DFT results

1. orthorhombic Hg3BeSeTe3 (Amm2, no. 38): HSE06 hybrid DFT computed energy gap 0.51 eV
2. cubic Ru3V (Pm-3m, no. 221): MS-B86bl computed energy gap 0.00 eV
3. rhombohedral ZrPbSc2O6 (R3, no. 146): r²SCAN0 computed energy gap 5.40 eV
4. UNi2 (Cmcm): PBEsol+SOC computed energy gap 0.00 eV [lab value: UNi2 (hexagonal Laves, P63/mmc): band gap = 0 eV (a metal, no gap)]
5. YInMn2O7 (Imma): r²SCAN-L computed energy gap 1.54 eV
6. tetragonal TiSiSe (P4/nmm, no. 129): HSE06 hybrid DFT computed energy gap 0.00 eV
7. tetragonal Pd4YCaSi2P2 (P4mm, no. 99): HSE12 computed energy gap 0.00 eV
8. orthorhombic PdCs2S2 (Immm, no. 71), on the lattice of Cs2PdSe2: r2SCAN meta-GGA computed energy gap 1.21 eV
9. Li2BaSiO4 (I-42m): r²SCAN+rVV10 computed energy gap 5.33 eV
10. tetragonal AlZn3La12 (P4/mmm, no. 123): r²SCAN+SOC computed energy gap 0.00 eV
11. tetragonal Ga5OsU (P4/mmm, no. 123), +2% biaxial strain in the (100) plane: DFT (PBEsol) computed energy gap 0.00 eV
12. monoclinic FeCrNa6Si2C2O14 (Pm, no. 6), +1.5% shear strain between [010] and [100]: MN12-SX (remark: not the ground state) computed energy gap 4.21 eV
13. orthorhombic Al2InSb3 (Imm2, no. 44): WC computed energy gap 0.69 eV
14. Ga4STe5 (C2/m): HISS computed energy gap 0.00 eV
15. tetragonal ZnCdLa2Sb2O2 (P-4m2, no. 115): HSE06 hybrid DFT computed energy gap 1.04 eV
16. C4H8N2O2Se (P-1), -1% biaxial strain in the (010) plane: r²SCAN+D3(BJ) computed energy gap 2.60 eV
17. rhombohedral GaAlIn2Se6 (R3m, no. 160), +0.75% uniaxial strain along [11-20]: HSE06+D3(BJ) computed energy gap 1.39 eV
18. cubic BaCsH3 (Pm-3m, no. 221): HSE06+D3(BJ) computed energy gap 3.15 eV
19. tetragonal K2CsOCl (P4/mbm, no. 127): TPSSh computed energy gap 1.83 eV
20. In3GaN4 (R-3m), at 7.5 GPa: SCAN0 computed energy gap 2.69 eV
21. monoclinic AlCsS2 (C2/c, no. 15): GW (G₀W₀@HSE06) computed energy gap 5.66 eV
22. ZrTi3B2 (P-1), -1.5% biaxial strain in the (100) plane: HSE06 hybrid DFT computed energy gap 0.00 eV
23. orthorhombic TiBaAs2 (Cmcm, no. 63): r2SCAN meta-GGA computed energy gap 0.00 eV
24. orthorhombic NbTlF8 (Amm2, no. 38): HSE06 hybrid DFT computed energy gap 3.34 eV